Ca3Ag4Al4 in I-43m / DFT (r2SCAN) / Vzz at the Al nucleus: -0.72 ×10²¹ V/m² / EFG asymmetry parameter η at the Al site: 0.00 / magnitude of the Al quadrupole coupling constant: 2.56 MHz / highest NQR transition frequency for Al: 0.769 MHz
BaCa₃Te₄ in P6₃/mmc, No. 194 / r2SCAN+rVV10 / incompressibility: 39 GPa
La3Al in Pmmn / DFT (r2SCAN) / real relative permittivity (n² − k²) at 633 nm: -8.5 / imaginary permittivity ε″ at 633 nm: 29
Ni2PtP in Cmcm / DFT (r2SCAN) / incompressibility: 231 GPa
Pt₂RhAl in Cmmm, No. 65 / DFT (r2SCAN) / 5d-projected local density of states at the Fermi level per eV per platinum atom: 0.55 / 4d-projected local density of states at the Fermi level per eV per rhodium atom: 1.19 / 3p-projected local density of states at the Fermi level per eV per aluminum atom: 0.091
In₂VCl₂F₂ in C2/m, No. 12 / r2SCAN+U+rVV10 / Vzz at the F nucleus: 2.37 ×10²¹ V/m² / EFG asymmetry parameter η at the F site: 0.63
Hf₆Fe₅Zn in Immm, No. 71 / DFT (r2SCAN) / largest sphere-integrated spin magnetisation: 1.32 Bohr magnetons
AuH3SBr3 in Pc / r2SCAN+rVV10 / free-carrier plasma frequency: 2.92 eV / Fermi velocity vF (rms): 10.2 ×10⁵ m/s / ρ0λ product: 59.0 ×10⁻¹⁶ Ω m² / smallest principal plasma frequency: 0.58 eV / maximum Drude plasma frequency: 4.99 eV / electrical resistivity times electron mean free path (ρ·λ) for transport along the best axis: 20.2 ×10⁻¹⁶ Ω m²